First-principles data

[r2SCAN on r2SCAN+rVV10 geometries] fluorine-terminated (101) surface of α-cristobalite SiO₂ with 4.9 F atoms/nm², intact adsorbed AlMe2Cl, at a coverage of 0.61/nm²: adsorbate-induced vacuum level shift relative to the adsorbate-free surface = 0.08 eV